First-principles data

RuTaK2O6 (No. 225) was studied in PBEsol (remark: not the ground state; doubtful), where its E_f equals -2.02 eV/atom.

Within r2SCAN+rVV10+SOC, TiGeO4 (I41/a) is found to have an average volume per atom of 9.4 Å³ per atom.

Within PET-MAD-S 1.6 (machine-learned potential), MgK2I4 (No. 139) (remark: without LO-TO splitting) is found to have a highest optical phonon frequency at Γ of 185 1/cm.

Within rVV10, Al4SeS3H4 (No. 1) (remark: doubtful: the cell and its end members may not have kept one structure) is found to have a mixing enthalpy with respect to P1 AlSeH and P1 AlSH of 3.700 meV per atom.